First-principles data

## SrLaSbS [R3m], on the lattice of SrLaAsS
LDA (VWN) results
computed VBM–CBM gap: 0.0 eV

## Hf3NbN4 [I4/mmm]
DFT-HSE06 results
computed VBM–CBM gap: 0.0 eV